At the HSE06 level, Ag2O2Sr in I41/amd, No. 141 shows a computed bandgap of 2.67 eV.